Simulation summary

formula  case  functional  remark  ¹⁷⁷Hf principal hyperfine coupling constant (smallest in magnitude) [MHz]  intermediate-magnitude principal value of the ¹⁷⁷Hf hyperfine tensor [MHz]  hafnium-177 hyperfine interaction tensor eigenvalue farthest from zero [MHz]
monoclinic hafnium oxide  niobium at the hafnium position adjacent to calcium at the hafnium position, charge -2, spin 1/2, about C1 symmetry, nucleus: Hf with 7 O at 2.05 to 2.24 Å, 3.41 Å from the atom with the most spin  HSE06  hardly checked against measurements for such a metal; the isotropic part lacks core polarization  14.4  14.9  15.6